Calculated properties

monoclinic ZrO2, germanium–germanium complex (Ge_Zr–Ge_Zr), charge -1, spin 1/2, about C1 symmetry, nucleus: Zr with 7 O at 2.05 to 2.27 Å, 3.64 Å from the atom with the most spin by DD-PBE0 on HSE06 geometries (remark: this charge is never the stable one; the isotropic part is numerically unsure by about 3 MHz; the isotropic part lacks core polarization) -> isotropic ⁹¹Zr HFCC -5.98 MHz